[HSE06 hybrid DFT] monoclinic Ni3Si4 (C2/m), (0 1 0) face, 9.0 Å slab: density of states within about 0.2 eV of the Fermi level = 0.320 states/eV per atom
[GGA-PBEsol] B2 SmTl: density of states within about 0.2 eV of the Fermi level = 5.051 states/eV per atom, mean Fermi velocity = 0.774 10⁵ m/s, spin polarisation near the Fermi level = 88.67 %, largest spin moment on one atom = 5.736 μB
[r2SCAN meta-GGA] ilmenite-type cobalt(II) titanate, (0001) face, 9.2 Å slab: density of states within about 0.2 eV of the Fermi level = 0.461 states/eV per atom, spin polarisation near the Fermi level = -100 %, largest spin moment on one atom = 2.655 μB
[v2-sregTM] triclinic Mg5Rh4Ga2 (P-1), (0 0 1) face, 7.5 Å slab: density of states within about 0.2 eV of the Fermi level = 0.435 states/eV per atom
[r2SCAN meta-GGA] ZrGa2Al (I-4m2), (100) surface, 5.8 Å film: density of states within about 0.2 eV of the Fermi level = 0.753 states/eV per atom
[HSE06 hybrid DFT] hexagonal CaAu3Zn3 (P6_3/m), (0001) face, 10.5 Å slab (remark: doubtful): density of states within about 0.2 eV of the Fermi level = 0.258 states/eV per atom
[HSE06 hybrid DFT] hexagonal CaPtSn (P-62m), (10-10) face, 6.4 Å slab: density of states within about 0.2 eV of the Fermi level = 0.332 states/eV per atom
[r2SCAN+SOC] trigonal TaWMo2C4 (P3m1), (11-20) face, 5.8 Å slab: density of states within about 0.2 eV of the Fermi level = 0.528 states/eV per atom